With HSE06 hybrid DFT, we obtain for a (001) thin film of calcium iridate (~10 Å thick, outermost O replaced by Se) a total magnetic moment per atom of 0.1 Bohr magnetons per atom. Calculations on the (10-10) surface of In3CuCa3Si2 in #189 (6.2-Å-thick slab) with DFT (PBEsol) yield a density of states within about 0.2 eV of the Fermi energy of 0.867 states/eV per atom. Calculations on a S-for-O substitution (S_{O}) (4-fold site) in WCu2O5 in #12 (1/20 substitution) with HSE06 hybrid DFT yield a calculated E_LUMO − E_HOMO of 2.387 eV, a total spin magnetic moment of the cell of 8 Bohr magnetons and a largest atomic spin magnetic moment of 0.769 Bohr magnetons. With r2SCAN+SOC, we obtain for a neutral missing Mg atom (V_{Mg}) in PdPtMg2 in #65 (cell size N_atoms = 32) a density of states within about 0.4 eV of the Fermi energy of 0.229 states/eV per atom. Calculations on the (11-20) surface of calcium nitride chloride in #194 (9.0-Å-thick slab) with HSE06 hybrid DFT yield a γ_surf of 1.0 J m⁻². Calculations on a Rh-for-Pb substitution (Rh_{Pb}) in pyrite-type lead(IV) oxide (1/8 substitution) with DFT (PBEsol) yield a substitution energy E_sub of 0.8 eV. With r2SCAN meta-GGA, we obtain for Mo2Si3C5 in #44 a density of states within about 0.4 eV of the Fermi energy of 0.302 states/eV per atom. With r2SCAN meta-GGA, we obtain for Zr substituting for Cu in chalcopyrite CuGaSe2 in I-42d (1 in 8) a lattice constant a of 5.679 Å, a lattice constant c of 11.27 Å, a mean dopant–neighbour distance over the 4 closest atoms of 2.621 Å and a relative change in volume per atom of 4.096 %. With SG4, we obtain for Ru5Ta2W in #42 a density of states within about 0.4 eV of the Fermi energy of 0.890 states/eV per atom. With r2SCAN meta-GGA, we obtain for the (10-10) surface of In3Pt2Ca3 in #189 (19.1-Å-thick slab) a workfunction of 2.9 eV. With DFT (PBEsol), we obtain for the (001) surface of calcium peroxide in #71 (6.8-Å-thick slab) a γ_surf of 0.8 J m⁻². With r2SCAN+SOC, we obtain for the (110) surface of AlHfC2 in #123 (6.8-Å-thick slab) a calculated band gap Eg of 0.0 eV. Calculations on Ga3Y2LaIn3 in #38 with PET-OMAD-S (machine-learned potential) yield a GH of 32.53 GPa, a modulus of elasticity (Hill average) of 83.48 GPa, a maximum zone-centre vibrational frequency of the computational cell of 245.0 1/cm, an E_mix (ref. InYGa and InLaGa, both P-62m) of 9.182 meV per atom, a Poisson's ratio (Voigt–Reuss–Hill average) of 0.283 and a longitudinal wave speed cL in a polycrystal of 3.925 km s⁻¹. With DFT (PBEsol), we obtain for a Sr-for-Ba substitution (Sr_{Ba}) in barium uranate in #57 (1/4 substitution) a calculated maximum bandgap in the neighbourhood of the Fermi energy of 2.124 eV and a calculated E_LUMO − E_HOMO of 2.124 eV. With DFT (PBEsol), we obtain for a S-for-O substitution (S_{O}) (site 2 of 2) in MoV3O6 in #146 (1/24 substitution) (remark: doubtful: it relaxed to a cell whose proportions differ from the given one's by over 8%) a density of states within about 0.4 eV of the Fermi energy of 0.491 states/eV per atom, a spin polarisation of the electronic states near the Fermi level of 19.10 %, a total spin magnetic moment of the cell of 12.2 Bohr magnetons and a largest atomic spin magnetic moment of 1.102 Bohr magnetons. Calculations on a Ge-for-P substitution (Ge_{P}) (next to 4 In) in GaInPAs in #115 (1/8 substitution) with HSE06 hybrid DFT (remark: doubtful) yield a total spin magnetic moment of the cell of 1 Bohr magnetons. With N12, we obtain for a Cd-for-Zn substitution (Cd_{Zn}) in a sheet of zinc molybdate (1/6 substitution) (remark: doubtful) an electron affinity of 4.6 eV. With vdW-DF-cx, we obtain for the (010) surface of Cu2SiS2Se in #44 (11.0-Å-thick slab) an electron affinity of 4.0 eV. Calculations on a neutral S-on-Se antisite (6-fold site) in Cu2HfSSe2 in P-1 (24-atom cell, from the pure elements) with HSE06 hybrid DFT yield an E_f of -0.1 eV. With r2SCAN meta-GGA, we obtain for the (001) surface of Rh3TiZr2 in #71 (7.3-Å-thick slab) a γ_surf of 1.6 J m⁻². Calculations on In8PAs3Sb4 in #8 with HSE06 hybrid DFT yield a calculated E_LUMO − E_HOMO of 0.000 eV. With vdW-DF3-opt2, we obtain for an Au-for-Pt substitution (Au_{Pt}) in Ga4Pt2Ca3 in #12 (1/6 substitution) a density of states within about 0.4 eV of the Fermi energy of 0.505 states/eV per atom. Calculations on a (0001) thin film of iridium (~13 Å thick, outermost Ir replaced by Pd) with HISS+SOC yield a density of states within about 0.2 eV of the Fermi energy of 0.881 states/eV per atom. Calculations on the (101) surface of Sn2Ta in #140 (4.3-Å-thick slab) with r2SCAN+SOC (remark: doubtful: the cells may differ in a second way, such as a distortion that only some of them made, so their differences needn't come from the stated change) yield a density of states within about 0.2 eV of the Fermi energy of 0.698 states/eV per atom. With r2SCAN meta-GGA, we obtain for Zn3BeS4 in #215 a bulk modulus B0 of 83 GPa. With DFT (PBEsol), we obtain for La3GeS2 in #164 a density of states within about 0.2 eV of the Fermi energy of 0.535 states/eV per atom, a GH of 38.78 GPa, a modulus of elasticity (Hill average) of 98.90 GPa, an elastic modulus C11 of 124.8 GPa, an elastic modulus C12 of 42.87 GPa and an elastic modulus C13 of 57.32 GPa. Calculations on a Cr-for-Nb substitution (Cr_{Nb}) in V2NbZrGe2 in #99 (1/4 substitution) with PBEsol+DMFT yield a maximum long-time d-shell magnetic moment in the paramagnetic phase of 3.018 Bohr magnetons and a largest equal-time local magnetic moment of any d shell of 3.439 Bohr magnetons. With HSE06 hybrid DFT, we obtain for a neutral Ge-on-S antisite defect (Ge_{S}) (site 1 of 3) in Ge8S3Te5 in #6 (cell size N_atoms = 32) a calculated E_LUMO − E_HOMO of 0.000 eV. Calculations on a Sc-for-Ti substitution (Sc_{Ti}) in NiAs-type titanium monoselenide (1/18 substitution) with PBEsol+DMFT yield a maximum long-time d-shell magnetic moment in the paramagnetic phase of 0.337 Bohr magnetons and a largest equal-time local magnetic moment of any d shell of 1.681 Bohr magnetons. Calculations on the (110) surface of Al3Fe4Mn in #123 (9.9-Å-thick slab) with DFT (PBEsol) (remark: doubtful) yield a density of states within about 0.2 eV of the Fermi energy of 0.958 states/eV per atom and a spin polarisation of the electronic states near the Fermi level of -0.18 %. With DFT-LDA, we obtain for the (001) surface of Ru2GeSi in #4 (9.5-Å-thick slab) a workfunction of 4.8 eV. With DFT (PBEsol), we obtain for the (110) surface of AlNb2Ta in #123 (4.8-Å-thick slab) a density of states within about 0.2 eV of the Fermi energy of 1.301 states/eV per atom.